Simulation summary

- dissociation of adsorbed SiH3CH3 into adsorbed SiH2CH3 and H on the Br-covered, Si-terminated Mo3Si(110) surface (7.4 Br nm⁻²), A = 1.35 nm²: r2SCAN+rVV10//rev-vdW-DF2 (remark: the same calculation in rev-vdW-DF2 missed its lab check on clean surfaces' barriers; the layer rearranges into a higher form than its reference, and a lower one may exist; it binds differently on the clean surface) transition-state energy relative to that on the clean surface, both referenced to the gas phase 1.96 eV
- bond-breaking step HCHO* → HCO* + H* on fluorine-precovered molybdenum (110), 10.7 F nm⁻², A = 1.12 nm²: RPBE//rev-vdW-DF2 (remark: the layer has a lower arrangement that the search missed; the layer rearranges into a higher form than its reference, and a lower one may exist) transition-state energy relative to that on the clean surface, both referenced to the gas phase 0.36 eV
- the reaction Ni(CH2CHCH2)2* → Ni(CH2CHCH2)(CH2CHCH)* + H* on Ni-terminated δ-Ni2Si(100) (axes b < a < c) precovered with 4.8 I per nm², 1.05 nm² cell: rev-vdW-DF2 (remark: this method missed its lab check on clean surfaces' barriers; it binds differently on the clean surface) transition-state energy relative to that on the clean surface, both referenced to the gas phase 2.09 eV
- the reaction Si2H6* → SiH3SiH2* + H* on Ni/Si-terminated NiSi(111) precovered with 1.9 Me-amd per nm², 1.54 nm² cell, Me-amd: N,N'-dimethylacetamidinate: r2SCAN+rVV10//rev-vdW-DF2 (remark: the same calculation in rev-vdW-DF2 missed its lab check on clean surfaces' barriers; the layer rearranges into a higher form than its reference, and a lower one may exist; the search may have missed a lower arrangement of the layer; getting through the layer probably has a higher barrier; it binds differently on the clean surface; the clean surface's cell may differ in width; the clean surface's value is doubtful) transition-state energy relative to that on the clean surface, both referenced to the gas phase 0.23 eV
- Al(CH3)2Cl* dissociation to Al(CH3)2* and Cl* on the Al/Ir-terminated IrAl(110) surface with 15.6 preadsorbed Ir atoms per nm², A = 1.02 nm²: r2SCAN+rVV10//rev-vdW-DF2 (remark: the same calculation in rev-vdW-DF2 missed its lab check on clean surfaces' barriers; the barrier may be far too high, as the path may not begin at the reactant's lowest pose; the clean surface's value is doubtful) transition-state energy relative to that on the clean surface, both referenced to the gas phase -0.57 eV
- reaction Al(C2H5)3* → Al(C2H5)2* + C2H5* on Al-terminated RuAl(100) precovered with 2.5 Me-amd per nm², 1.61 nm² cell, Me-amd: N,N'-dimethylacetamidinate: RPBE//rev-vdW-DF2 (remark: the layer rearranges into a higher form than its reference, and a lower one may exist; the clean surface's cell may differ in width) transition-state energy relative to that on the clean surface, both referenced to the gas phase 2.44 eV
- reaction AlH(CH3)2* → Al(CH3)2* + H* on Al-terminated γ-TiAl(110) precovered with 7.3 I per nm², A = 1.37 nm²: r2SCAN+rVV10//rev-vdW-DF2 (remark: the same calculation in rev-vdW-DF2 missed its lab check on clean surfaces' barriers; the layer has a lower arrangement that the search missed; the surface itself rearranges; counts from the reactant's rearranged layer; the search may have missed a lower arrangement of the layer; may include a further rebuilding of the surface; the barrier may be too low, as DFT didn't follow the whole path; the slab's lower magnetic state isn't used; it binds differently on the clean surface) transition-state energy relative to that on the clean surface, both referenced to the gas phase 0.98 eV
- reaction H2O2* → 2 OH* on Rh(111) precovered with 2.5 Me-amd per nm², 1.57 nm² cell, Me-amd: N,N'-dimethylacetamidinate: optB88-vdW//rev-vdW-DF2 (remark: the same calculation in rev-vdW-DF2 missed its lab check on clean surfaces' barriers; the clean surface's value is doubtful; the clean surface's cell may differ in width) transition-state energy relative to that on the clean surface, both referenced to the gas phase -0.26 eV